DFT results

Within DFT-PBEsol, BeHgS$_2$ (Cm, no. 8) (+0.75% (001) biaxial strain) (remark: doubtful) is found to have an average high-frequency dielectric constant of 7.553 and a static refractive index n(0) averaged over directions of 2.748.
Within HISS, ScAuAg (P4/mmm) is found to have a DOS near E$_F$ (about ±0.4 eV) of 0.274 states/eV per atom.
Within hybrid DFT (HSE06), stannite Cu2CdSnS4 (I-42m) is found to have an atomic volume of 22 Å³/atom.
Within DD-r2SCANH, FrKTiCl$_6$ (F$\bar{4}$3m, no. 216) is found to have a theoretical smallest direct gap of 5.231 eV.
Within rVV10, PdNiP (P$\bar{6}$2m, no. 189) is found to have an E$_f$ of -0.4 eV atom⁻¹.
ZnAl4As4S (R3m) (+2.4% biaxial strain in the (0001) plane) was studied in DFT (r2SCAN), where its total (electronic + ionic) dielectric constant equals 11.
Within DFT (r2SCAN), CaO$_2$ (C2/c, no. 15) (ε_[010] = +1%, uniaxial) is found to have a lowest optical-branch frequency at the BZ center (negative for an imaginary mode) of 169.7 cm-1, an average high-frequency dielectric constant of 3.198 and a static refractive index n(0) averaged over directions of 1.788. In experiments on unstrained CaO2 (tetragonal, I4/mmm), the refractive index is 1.895 (at 589 nm).
In2Ga3As4Sb (Cm) was studied in hybrid DFT (HSE06), where its atomic volume equals 26 Å³/atom.